GGA-PBE run on Li3Na3As2 (space group P3m1, #156) finished: average electron effective mass = 0.10 m_e